| formula | case | theory | remark | result |
|---|---|---|---|---|
| the reaction Ni(tmeda)* → Ni* + tmeda* on Al/Ni-terminated NiAl(110) | tmeda: tetramethylethylenediamine | rev-vdW-DF2 | DFT didn't follow the whole path | stretched Ni-N bond length in the TS geometry (bond breaking) 2.78 angstrom; imaginary frequency of the transition state (magnitude, rigid slab) 34 cm-1; transition-state net Bader charge of the adsorbate -0.77 e; ZPE(TS) − ZPE(reactant state) -0.06 eV |
| reaction Ni(Me-amd)2* → Ni(Me-amd)* + Me-amd* on Si-terminated NiSi2(111) | Me-amd: N,N'-dimethylacetamidinate | rev-vdW-DF2 | - | stretched Ni-N bond length in the TS geometry (bond breaking) 2.51 angstrom; imaginary frequency of the transition state (magnitude, rigid slab) 72 cm-1; transition-state net Bader charge of the adsorbate -1.23 e; ZPE(TS) − ZPE(reactant state) -0.01 eV |
| reaction Ni(CH3N(CH3)CH2CHN(CH3)CH3)* → Ni* + CH3N(CH3)CH2CHN(CH3)CH3* on Ni-terminated δ-Ni2Si(100) (axes b < a < c) | - | rev-vdW-DF2 | - | stretched Ni-N bond length in the TS geometry (bond breaking) 2.95 angstrom; imaginary frequency of the transition state (magnitude, rigid slab) 89 cm-1; transition-state net Bader charge of the adsorbate -0.10 e; ZPE(TS) − ZPE(reactant state) -0.06 eV |
| reaction Ni(CH3N(CH3)CH2C(CH3)O)(dmap)* → Ni(dmap)* + CH3N(CH3)CH2C(CH3)O* on Ni/Si-terminated NiSi(111) | dmap: 1-dimethylamino-2-propoxide | rev-vdW-DF2 | the saddle has no imaginary mode on a rigid slab; the surface itself rearranges; further bonds break past the saddle | stretched Ni-N bond length in the TS geometry (bond breaking) 3.29 angstrom; transition-state net Bader charge of the adsorbate -2.27 e; ZPE(TS) − ZPE(reactant state) -0.05 eV |